DFT results

Q: What does optB88-vdW give for Mo2As2P (Cm) (remark: doubtful: it includes the strain energy of another functional's geometry)?
A: The total energy with respect to the Imm2 configuration with 30% unlike-atom pairs is -26.28 meV/atom.